{"compound": "amorphous InGaZnO4 (cooled at 270 K/ps)", "system": "O atom (bonded to 2 Ga and 2 Zn; 3.77 Å from the defect) at an O vacancy holding one H (charge -1; as H on metal; the missing O was bonded to 2 In, 1 Ga and 1 Zn; nearest metals Zn at 1.8 Å, In at 1.8 Å, Ga at 1.9 Å, In at 2.7 Å and Ga at 3.3 Å)", "method": "HSE06 on r2SCAN geometries", "remark": "such values missed their lab check; a learned potential made the glass; it may ionize in a larger cell; metals trap two of the electrons, and in HSE06 such forms are almost never as stable as charge +1; includes a lasting rearrangement of the glass", "oxygen-17 quadrupolar coupling C_Q [MHz]": -2.81}